With PET-MAD-S 1.6 (machine-learned potential), we obtain for a (11-20)-oriented surface of Al2In3As2Sb3 [R3m] (8.9 Å thick) a surface energy σ of 0.50 J m-2. Calculations on a (001)-oriented surface of In2Ni3Sb2 [C2/m] (10.3 Å thick) with DFT-r2SCAN (remark: doubtful: it includes the strain energy of another functional's geometry) yield a surface energy σ of 0.97 J m-2. Calculations on the (100) surface of MoMn [Cmmm] (9.3 Å film) with PET-OMat-S (machine-learned potential) yield a surface energy σ of 2.74 J m-2. With PET-OMAD-S (machine-learned potential), we obtain for a (100)-oriented surface of SnLa2S5 [Pbam] (11.9 Å thick) a surface energy σ of 0.24 J m-2. Calculations on a (11-20)-oriented surface of magnesium tin nitride [R3m] (5.1 Å thick) with PBE+D3(BJ) (remark: doubtful: it includes the strain energy of another functional's geometry) yield a surface energy σ of 1.67 J m-2. With MACE-MPA-0 (machine-learned potential), we obtain for a (100)-oriented surface of Ga5P4As [Imm2] (3.9 Å thick) a surface energy σ of 0.64 J m-2. With PBE+D4, we obtain for a (010)-oriented surface of Al2GaAs3 [Imm2] (18.1 Å thick) a surface energy σ of 1.02 J m-2. With DFT (LDA), we obtain for a (11-20)-oriented surface of Al5PAs3Sb [R3m] (6.1 Å thick) (remark: doubtful: it includes the strain energy of another functional's geometry) a surface energy σ of 0.89 J m-2. With PET-OMat-S+D3(BJ) (machine-learned potential), we obtain for a (110)-oriented surface of skutterudite rhodium triantimonide (3.3 Å thick) a surface energy σ of 1.14 J m-2. Calculations on a (11-20)-oriented surface of Cu2TeSe [P-6m2] (6.1 Å thick) with SevenNet-0 (machine-learned potential) yield a surface energy σ of 0.21 J m-2. Calculations on a (100)-oriented surface of monoclinic tungsten diphosphide (7.4 Å thick) with PET-MAD-S 1.6 (machine-learned potential) yield a surface energy σ of 1.57 J m-2. With DFT-PBE, we obtain for a (11-20)-oriented surface of ZnCdTe2 [P3m1] (8.8 Å thick) a surface energy σ of 0.18 J m-2. With Vashishta (force field), we obtain for the (110) surface of zinc-blende InP [F-43m] (8.4 Å film) a surface energy σ of 0.60 J m-2. As measured, it has a surface energy of 0.86 J/m² (single crystal, (110) face, indentation bend fracture). Calculations on the (11-20) surface of In2Ga2P3As [R3m] (4.1 Å film) with PET-OMAD-S (machine-learned potential) yield a surface energy σ of 0.55 J m-2. Calculations on a (11-20)-oriented surface of hexagonal molybdenum phosphide (11.3 Å thick) with DFT-PBE yield a surface energy σ of 2.37 J m-2. Calculations on a (010)-oriented surface of SnIn [Cmme] (4.6 Å thick) with DFT-r2SCAN yield a surface energy σ of 0.42 J m-2.